Simulation summary

According to r2SCAN+rVV10, the reaction C3H8(g) → CH(CH3)2* + H* (dissociative adsorption; CH(CH3)2 goes to the Ga atom and H to the N atom) at two bonded surface atoms (bare Ga and bare N) on pristine GaN(11-20) (computational cell spanning 1.14 nm^2) has a saddle-point distance R(C···Ga) of the bond formed in the reaction of 2.22 Å, a saddle-point distance R(H···N) of the bond formed in the reaction of 1.34 Å, a TS bond length of the scissile C-H bond of 1.47 Å and a TS imaginary frequency (lower bound) of 1595 1/cm.